With r2SCAN meta-GGA, we obtain for PdCoHf₂ (space group Amm2, #38) an E_f of -0.5 eV atom⁻¹. Calculations on Ga₂CoMgSr (space group P4/mmm, #123) with PBEsol+DMFT yield a theoretical VBM–CBM gap of 0.0 eV. With DFT-LDA, we obtain for Pt2TeSeS2 (space group P3m1) (1 + 1 superlattice) a near-Fermi-level density of states (DOS, window half-width ≈ 0.4 eV) of 0.281 states/eV per atom. With HSE06 hybrid DFT, we obtain for CaSrNa₂Sb₂ (space group P-4m2, #115) (periodic 2/2 multilayer) a theoretical VBM–CBM gap of 2.2 eV. With HSE06 hybrid DFT, we obtain for AgYSi (space group P6₃/mmc, #194) a volume per atom of 21 A^3/atom. Calculations on HfTiGe2O8 (space group P2/c) (2 + 2 superlattice) with MS2 yield a hole effective mass (harmonic mean over directions) of 3.078 m₀. Calculations on BiSbTe₂Se₂ (space group Cm, #8) (periodic 1/1 multilayer) with HSE06 hybrid DFT yield a theoretical VBM–CBM gap of 0.8 eV. Calculations on MgCaSrPAs (space group Cmc2₁, #36) with GGA-PBEsol yield a volume per atom of 25 A^3/atom. With HSE06 hybrid DFT, we obtain for MgZn3Hg2TeSSe4 (space group Cm) (1 + 1 superlattice) a theoretical VBM–CBM gap of 1.2 eV. Calculations on Sn₂In₄AgLiSr₂ (space group Amm2, #38) (periodic 1/1 multilayer) with r2SCAN meta-GGA yield an E_f of -0.5 eV atom⁻¹. Calculations on TiCu2Al (space group P4/mmm) with r2SCAN meta-GGA yield a cell length a of 2.867 angstrom, a unit-cell parameter c of 6.606 angstrom, a density of 6.177 g/cm³, a mean NN distance of 2.572 angstrom and an avg. distance from Ti to its 12 NNs of 2.760 angstrom. With GGA-PBEsol, we obtain for CuAuCs₂Se₂ (space group C2/m, #12) a volume per atom of 37 A^3/atom. Calculations on SiGeSe₂S₂ (space group P1, #1) (periodic 1/1 multilayer) with r2SCAN+D3(BJ) yield a hole effective mass (harmonic mean over directions) of 0.591 m₀. Calculations on PtIrCaSiGe (space group P2₁/m, #11) (periodic 2/2 multilayer) with r2SCAN meta-GGA yield a theoretical VBM–CBM gap of 0.0 eV. With PBEsol+DMFT, we obtain for Zn₃CoMg₂ (space group R-3m, #166) a largest long-lived d-shell local moment in the paramagnetic state of 0.214 Bohr magnetons, an instantaneous d-shell moment (maximum over sites) of 1.328 Bohr magnetons and a m*/m_band of 1.357. Calculations on CsKNb2N4 (space group F-43m) with SevenNet-0 (machine-learned potential) yield an E_f of -0.8 eV atom⁻¹. With PET-OMAD-S (machine-learned potential), we obtain for Au₃Cu₃Pt₂ (space group P2/c, #13) (periodic 2/2 multilayer) an E_f of -0.1 eV atom⁻¹. With HSE06 hybrid DFT, we obtain for MgZnS2 (space group P3m1) (1 + 1 superlattice) a ΘD (elastic) of 351.5 K. Calculations on Al₄IrCu (space group P4/mmm, #123) (periodic 1/1 multilayer) with r2SCAN meta-GGA yield a theoretical VBM–CBM gap of 0.0 eV. With HSE12, we obtain for an isolated sheet of PbAt₂ (parallel-stacked bilayer with At directly above non-interfacial At) a theoretical direct gap Eg,dir of 2.764 eV. With GGA-PBEsol, we obtain for In₂AgCuTe₄ (space group Pm, #6) (periodic 1/1 multilayer) an E_f of -0.2 eV atom⁻¹. Calculations on NbZrCN (space group Pmma, #51) with DFT-LDA yield a near-Fermi-level density of states (DOS, window half-width ≈ 0.4 eV) of 0.312 states/eV per atom. With GGA-PBEsol, we obtain for AsPTe₂S₄ (space group P1, #1) (periodic 1/1 multilayer) (remark: doubtful) a hole effective mass (harmonic mean over directions) of 0.707 m₀. With GGA-PBEsol, we obtain for Ni₂PdFe (space group P4/mmm, #123) a magnetization M of 1.2 μB/atom. With GGA-PBEsol, we obtain for ZnMgC (space group P3m1, #156) (periodic 3/3 multilayer) a density of 4.616 g/cm³, a mean NN distance of 2.229 angstrom, a cell length a of 3.725 angstrom, a unit-cell parameter c of 9.136 angstrom, an avg. distance from Mg to its 4 NNs of 2.295 angstrom and an avg. distance from Zn to its 4 NNs of 2.270 angstrom. With PET-OMat-S (machine-learned potential), we obtain for Cu₄PtNiLa₂ (space group Pm, #6) (periodic 1/1 multilayer) a bulk modulus of 82 GPa. Calculations on Hf3Zr3Pt4Ni2 (space group Pm) (1 + 1 superlattice) with GGA-PBEsol yield an E_f of -0.9 eV atom⁻¹. With MACE-MPA-0 (machine-learned potential), we obtain for CuSrSi₂ (space group Cmcm, #63) a volume per atom of 19 A^3/atom. Calculations on SnSr₂BaO (space group P4/mmm, #123) with MACE-MPA-0+D3(BJ) (machine-learned potential) yield a volume per atom of 29 A^3/atom. Calculations on In2AsP (space group Cm) with WC (remark: doubtful: the gap is so narrow that the bands may be crossed or inverted) yield a theoretical VBM–CBM gap of 0.0 eV. Calculations on RhMnAu₂S₄ (space group P2, #3) (periodic 1/1 multilayer) with PBEsol+DMFT yield a largest long-lived d-shell local moment in the paramagnetic state of 2.347 Bohr magnetons and an instantaneous d-shell moment (maximum over sites) of 2.716 Bohr magnetons. With TM, we obtain for SnZnTi₆ (space group P4/mmm, #123) (periodic 1/1 multilayer) (remark: doubtful: it includes the strain energy of another functional's geometry) an E_f of -0.2 eV atom⁻¹.